DFT-PBEsol run on α-cristobalite SiO2(101) surface with 4.9 single silanol groups per nm², band of the symmetric Ru-C stretch of C bonded to O and Ru (one mode per cell) at the reacting site before the step O-Ru(C5H5)(CO)2* + H2O → O-Ru(OH)(CO)2* + CpH (earlier: RuCpEt(CO)2 binds at O-H and loses Et as C2H6), supercell cross-section 1.6 nm² finished: ⟨d⟩ of the stretching bonds = 1.861 angstrom
harmonic transition-state theory on rev-vdW-DF2 run on the reaction TaI5* → TaI4* + I* on Si-terminated TaSi2(10-12) precovered with 7.9 Cl per nm², 1.53 nm² cell (remark: this method missed its lab check on clean surfaces' barriers; the surface itself rearranges; counts from the reactant's rearranged layer; the top may be too high, as its layer is in a higher form than the reactant's; may include a further rebuilding of the surface; any barrier to entering the layer is left out; only an estimate, as no saddle converged; may be too fast, as any rise to the separated fragments isn't counted) finished: decadic logarithm of the reactive sticking coefficient at 300 °C in the absence of blocking by the layer = -8.0
LAK on r2SCAN geometries run on amorphous oxide with a metal composition of In:Ga:Zn = 2:1:3, H atom (neighbours In at 1.89 Å (which has 4 O), In at 2.09 Å (5 O); nearest O at 2.65 and 2.69 Å) at an O vacancy holding two H (charge +2; as one H on metal and a hydroxyl; the missing O was bonded to 4 In; nearest metals In at 2.2 Å, In at 2.2 Å, In at 2.5 Å, Zn at 3.0 Å and In at 3.1 Å) (remark: such values missed their lab check, which had only other elements; a learned potential made the glass; includes a lasting rearrangement of the glass) finished: NQCC C_Q for ²H = 0.054 MHz, electric field gradient asymmetry parameter = 0.06
DFT-r2SCAN run on Zn2SnO4 (P4122):Ti_Zn 6.25%, 1.5×10²¹ cm⁻³, r2SCAN cell dimensions of the dopant-free crystal, periodic neutral dopants on 6-coordinate sites with O ligands, local point group 2, spin-orbit effects excluded (remark: not checked against measurements) finished: Fermi level relative to the conduction band minimum of the undoped host at the same electron concentration with a jellium background = 1.388 eV
PBE0-D3(BJ)/SMD//B3LYP-D4 run on rupture of the Si–N bond of Si(OH)F2-NHSiH3 (a molecular model of silicon nitride) by the HF2⁻ anion together with the NH4⁺ cation in water, reactants plus 3 explicit H2O, preformed etchant complex conc. 1 M, associative mechanism (remark: this method missed its lab check; the change with temperature is unreliable; ωB97M-V's Si-N barriers are far below those from measured etch rates) finished: base-10 logarithm of the per-bond Eyring rate in s⁻¹ at 80 °C and a pre-associated etchant concentration of 1 mol L⁻¹ = 6.3
DFT-HSE06 run on BN in F-43m, Pb on B's site finished: Pb–N nearest-neighbour bond length for charge +1 = 1.93 angstrom, Pb displacement from the ideal lattice site, charge state +1 = 0.01 angstrom, Pb–N nearest-neighbour bond length for charge 0 = 1.98 angstrom, Pb displacement from the ideal lattice site, charge state 0 = 0.00 angstrom
harmonic transition-state theory on optB88-vdW//rev-vdW-DF2 run on SiHCl3(ads) → SiHCl2(ads) + Cl(ads) on NiSi2(111) (Si termination, Si precoverage 15.6 nm⁻²), cell cross-section 1.15 nm^2 (remark: the same calculation in rev-vdW-DF2 missed its lab check on clean surfaces' barriers; the saddle is mainly another motion than the bond's breaking) finished: log10 of the forward rate coefficient in s⁻¹ at 200 °C = 7.7, log10 of the forward rate coefficient in s⁻¹ at 300 °C = 8.5, log10 of the forward rate coefficient in s⁻¹ at 400 °C = 9.1, log10 of the reaction probability per gas-surface collision at 300 °C = -3.9
DFT-r2SCAN run on a-InZnO (In:Zn = 1:1), In atom (with a share of the trapped electrons; neighbours O at 2.16, 2.26, 2.27, 2.29 and 2.29 Å; nearest metal Zn at 3.13 Å; 1.96 Å from the defect) at an O vacancy (charge 0; the missing O was bonded to 3 In; nearest metals In at 2.0 Å, In at 2.3 Å, In at 2.6 Å, Zn at 3.2 Å and Zn at 3.3 Å) (remark: not checked against measurements; a learned potential made the glass; it may ionize in a larger cell; with the core hole its sign may differ) finished: initial-state In 1s core-level shift (CLS) from the mean In binding energy in the defect-free film = 0.35 eV, initial-state In 1s core-level binding energy shift relative to the same atom in the defect-free structure = 0.53 eV